## orthorhombic YGe3 in Cmcm, (131) slab
r2SCAN results
remark: on (131), next to Ge and Y
dissociation barrier of adsorbed H2 (r2SCAN): 0.64 eV
r2SCAN H2(g) dissociative chemisorption barrier: 0.43 eV
dissociative chemisorption energy of H2 with fragments on neighbouring sites at the r²SCAN level: 0.02 eV
energy of the H2 dissociation transition state with the r2SCAN functional: 0.43 eV

## triclinic CaMg15In8P8N32 in P1
r²SCANh results
net spin moment: 0.00 Bohr magnetons per atom

## orthorhombic potassium ferrite in Immm, neutral O vacancy defect, O-rich chemical potentials
r²SCAN+U results
defect formation energy: 2.99 eV

## chalcopyrite silver aluminum selenide
r2SCAN results
crystal density: 4.95 g cm⁻³
energy relative to the most stable decomposition products: -50 meV per atom
cohesive energy Ec: 3.62 eV atom⁻¹
measured: density = 5.07 g/cm³ (chalcopyrite, X-ray)

## PbTi2O6 in C2/m
r2SCAN results
computed Eg: 1.40 eV

## TbRhAs in Pnma
r2SCAN results
volume per atom: 18.5 A^3/atom

## tetragonal Dy2MgSi2 in P4/mbm
r2SCAN results
incompressibility: 83 GPa

## corundum-type gallium oxide, (10-17) slab
PBEsol results
E_surf: 1.36 J/m²

## cubic PdGa in P2_13
r2SCAN results
shear modulus: 56 GPa
elastic modulus (E): 150 GPa

## hexagonal ReOs3 in P6_3/mmc, neutral Os vacancy defect, Os-rich chemical potentials
r2SCAN results
defect formation energy: 3.47 eV

## cubic ZrPdSn in F-43m
r²SCAN+rVV10 results
remark: another defect is cheaper
ΔE for the lowest-energy site swap of two unlike atoms: 4.77 eV

## monoclinic SrLaMgRuO6 in Pc
r2SCAN results
crystal density: 6.07 g cm⁻³
energy relative to the most stable decomposition products: -21 meV per atom
cohesive energy Ec: 5.77 eV atom⁻¹

## orthorhombic Sc2TiO5 in Cmc2_1, Ca replacing Sc
the study of a defect (r²SCAN, against HSE06's band edges, with one trapped carrier's self-interaction removed) results
ΔEf of the defect at midgap under optimal growth conditions for its formation: 1.25 eV

## triclinic magnesium pyrovanadate in P-1
DD-RSH-CAM results
computed DD-RSH-CAM minimum direct gap minus fundamental gap: 0.06 eV

## Na3Zn2SbO6 in C2/m
r2SCAN results
shear modulus: 63 GPa
elastic modulus (E): 159 GPa

## hexagonal Zr10In3Bi3 in P-62m
r2SCAN results
computed Eg: 0.00 eV